Simulation summary

At the r2SCAN level, Pd5LaCaSi2 (P4/mmm, no. 123) shows an average QTAIM charge of Ca of 1.45 e, an average QTAIM charge of La of 1.49 e, an average QTAIM charge of Pd of -0.70 e and an average QTAIM charge of Si of 0.27 e.
According to r2SCAN, Zn2Ni5Fe (I4/mmm, no. 139) has an average QTAIM charge of Fe of 0.52 e, an average QTAIM charge of Ni of -0.18 e and an average QTAIM charge of Zn of 0.20 e.
At the r2SCAN level, Fe4TaHf (F-43m, no. 216) shows an average QTAIM charge of Hf of 1.43 e, an average QTAIM charge of Ta of 0.69 e and an average QTAIM charge of Fe of -0.53 e.
According to r2SCAN, ordered Li3Mg1.5Zn0.5 (P21/m, no. 11) has an average QTAIM charge of Li of 0.83 e, an average QTAIM charge of Mg of -0.95 e and an average QTAIM charge of Zn of -2.15 e.